Within HSE06@PBE, Ga5AlAs6 in #8 (-0.75% biaxial strain in the (001) plane) is found to have a calculated direct band gap of 1.126 eV.